## amorphous SiO2 with 4.1 OH per nm², band of the O-C stretch of CH3 bonded to O (mixed with the antisymmetric Si-O stretch of O bonded to two Si; the lower in wavenumber of 2 such; one mode per cell) at the reacting site after the step O-H* + SiPh(OMe)3 → O-SiPh(OMe)2* + MeOH, 1.5 nm² cell
r2SCAN+rVV10 results
remark: one small patch, and a learned potential made the glass; the product may have lower forms
proportion of the band due to the named motion: 45 %

## adsorbate-free Si(001)-(2x1), band of the antisymmetric Si-C stretch of C bonded to four Si (mixed with the rock of SiH3 bonded to Si; rock of SiH2 bonded to C and Si; the lower in wavenumber of 2 such; one mode per cell) at the reacting site after the step Si2H6(g) → Si2H5* + H* (at the two atoms of one dimer (bare Si and bare C)), in-plane cell area of 2.4 nm²
r2SCAN+rVV10 results
remark: the product may have lower forms; less sure, as it couples to atoms that were held
proportion of the band due to the named motion: 26 %

## bare Ir(111), band of the bend of CH bonded to two C, Ir and Pt (mixed with the C-C stretch of CH bonded to two C, Ir and Pt; C-C stretch of C bonded to three C and Pt; the highest in wavenumber of 5 such; one mode per cell) at the reacting site after the step Pt(MeCp)Me3 → C9H15Pt* + H* (Pt(MeCp)Me3 dissociates at a C-H bond of the ring's methyl), 1.0 nm² cell
r2SCAN+rVV10 results
remark: the product may have lower forms
proportion of the band due to the named motion: 33 %

## hydroxylated monoclinic HfO2(-111), with 2.3 terminal OH and 2.3 bridging OH per nm², band of the antisymmetric Hf-O stretch of O bonded to three Hf and Ru (the higher in wavenumber of 2 such; one mode per cell) at the reacting site after the step O-H* + RuCp2 → O-Ru(C5H5)* + CpH, 1.3 nm² cell
r2SCAN+rVV10 results
remark: the product may have lower forms; less sure, as it couples to atoms that were held
proportion of the band due to the named motion: 66 %